Task: estimate the r2SCAN result for Zr3OsCu [Cmcm].
Answer: reflectance (450 nm) 51 %, reflectance (550 nm) 55 %, reflectance (633 nm) 57 % and reflectance (650 nm) 57 %

Q: What does r²SCAN+rVV10 give for K2NaInBr4 [P2/m, no. 10]?
A: The nearest neighbours (Na–Br) is 3.06 Å, the nearest neighbours (K–Br) is 3.19 Å and the nearest neighbours (In–Br) is 3.24 Å.